The ligand transfer F* + HCl → Cl* + HF, which hands Cl to a top Al atom (originally bonded to 2 O and 2 F) on amorphous Al2O3 with 7.2 F per nm² (1.11 nm² cell) was studied in r2SCAN+rVV10 (remark: not checked against measurements; one patch of a glass that a learned potential made; the surface is metastable, as it has a lower form), where its initial-state adsorption energy E_ads (negative values indicate binding) equals -0.60 eV, its energy of the separated products relative to the separated reactants equals 0.24 eV, its reaction energy before product desorption, relative to the separated reactants equals -0.24 eV and its energy change on desorption of the gaseous product equals 0.48 eV.

Within HSE06-D3(BJ)//r2SCAN+rVV10, the ligand transfer F* + AlCl(CH3)2 → Cl* + AlF(CH3)2, which hands Cl to a top Ca atom (originally bonded to 7 F) on CaF2(111) (1.52 nm² cell) (remark: not checked against measurements) is found to have an initial-state adsorption energy E_ads (negative values indicate binding) of -1.92 eV, an energy of the separated products relative to the separated reactants of -0.47 eV, a reaction energy before product desorption, relative to the separated reactants of -2.41 eV and an energy change on desorption of the gaseous product of 1.93 eV.

Within HSE06-D3(BJ)//r2SCAN+rVV10, the reaction SiH3Cl(g) → SiH2Cl* + H* (dissociative adsorption) at the two atoms of one dimer (bare Ge and bare Ge) on bare Si(001)-2×1 surface (2.36 nm² surface cell) (remark: not checked against measurements) is found to have a binding energy before reaction (negative if bound) of -0.56 eV and a reaction energy with the separated reactants as the zero of energy, to the product of -1.83 eV.

The ligand transfer F* + SiHCl(CH3)2 → Cl* + SiHF(CH3)2, which hands Cl to a top Si atom (originally bonded to 3 O and 1 F) on non-crystalline SiO2 with 4.1 F atoms per square nanometre (1.45 nm² surface cell) was studied in ωB97M-V//r2SCAN+rVV10 (remark: not checked against measurements; one patch of a glass that a learned potential made), where its initial-state adsorption energy E_ads (negative values indicate binding) equals -0.51 eV, its energy of the separated products relative to the separated reactants equals 0.16 eV, its reaction energy before product desorption, relative to the separated reactants equals -0.23 eV and its energy change on desorption of the gaseous product equals 0.39 eV.

The reaction H2O(g) → OH* + H* (dissociative adsorption) at the two atoms of one dimer (bare Si and bare Si) on otherwise H-passivated Si(001)-2×1 surface (2.36 nm² surface cell) was studied in rev-vdW-DF2//r2SCAN+rVV10 (remark: not checked against measurements), where its binding energy before reaction (negative if bound) equals -0.67 eV and its reaction energy with the separated reactants as the zero of energy, to the product equals -2.54 eV.

The ligand transfer F* + AlCl(CH3)2 → CH3* + AlFCl(CH3), which hands CH3 to a top Hf atom (originally bonded to 5 F and 3 O; already with 2 CH3 in place of as many F) on HfO2(-111) (monoclinic, fluorinated surface, 18.3 F/nm²) (1.31 nm² surface cell) was studied in RPBE//r2SCAN+rVV10 (remark: not checked against measurements; the starting surface has a lower form; the surface is metastable, as it has a lower form), where its initial-state adsorption energy E_ads (negative values indicate binding) equals 0.06 eV.

The reaction NH2(g) + H* → NH3(g) (abstraction by a radical) at a surface Si atom on H-covered (11-20) surface of 4H-SiC (1.07 nm² surface cell) was studied in ωB97M-V//r2SCAN+rVV10 (remark: not checked against measurements), where its binding energy before reaction (negative if bound) equals -0.17 eV, its reaction energy with both reactants and products at infinite separation equals -0.82 eV, its reaction energy ΔE, separated reactants → adsorbed products (before desorption) equals -1.03 eV and its ΔE_des of the gaseous product equals 0.22 eV.

The reaction Al(CH3)3(g) → Al(CH3)2* + CH3* (dissociative adsorption; Al(CH3)2 goes to the Ga atom and CH3 to the As atom) at two top atoms that surface each other across a trough (bare Ga and bare As) on clean GaAs(110) surface (1.35 nm² surface cell) was studied in HSE06-D3(BJ)//r2SCAN+rVV10 (remark: not checked against measurements), where its binding energy before reaction (negative if bound) equals -1.42 eV and its reaction energy with the separated reactants as the zero of energy, to the product equals -0.19 eV.